DFT results

compound  symmetry  theory  remark  energy of formation [eV/atom]
La4O2Te3S  Cm, no. 8  r2SCAN+D3(BJ)  doubtful: it includes the strain energy of another functional's geometry  -2.6
W2O2I3Br5  P1, no. 1  r2SCAN+rVV10  -  -1.1
KScHf2O6  Imm2, no. 44  revTPSS  doubtful: it includes the strain energy of another functional's geometry  -3.2
La2PdCuAl4  Amm2, no. 38  hybrid DFT (HSE06)  -  -0.7
CaPdGa2Sn  I4mm, no. 107  PET-OMat-S (machine-learned potential)  -  -0.5
Pt3Zn  I4/mmm, no. 139  r2SCAN+SOC  -  -0.3
RbLiBr2  P4/nmm, no. 129  DFT (LDA)  -  -2.0
tetradymite-type Hf2PTe2  -  DFT (LDA)  -  -1.1
Ta2Nb3VN6  P-6m2, no. 187  DFT-PBEsol  -  -1.3
CaGa3Ge  Cm, no. 8  DFT-PBEsol  -  -0.3
SrAg2Si2  I4/mmm  r2SCAN+rVV10  doubtful: it includes the strain energy of another functional's geometry  -0.3
AcInS2  P21/m, no. 11  DFT (r2SCAN)  -  -1.7
CdSiF6  R-3, no. 148  DFT (LDA)  doubtful: it includes the strain energy of another functional's geometry  -3.0
LaNiSb  F-43m, no. 216  DFT-PBEsol  -  -0.9
LuCu4In  F-43m  SevenNet-0 (machine-learned potential)  -  -0.3
Mg2RuGa3  R-3m, no. 166  DFT (LDA)  doubtful: it includes the strain energy of another functional's geometry  -0.3